Simulation summary

r2SCAN+rVV10//rev-vdW-DF2 gives the decomposition of surface-bound HCO to surface-bound CH and oxygen adatom on Ni(111) (remark: the same calculation in rev-vdW-DF2 missed its lab check) a reaction barrier measured from the adsorbed reactant of 0.91 eV.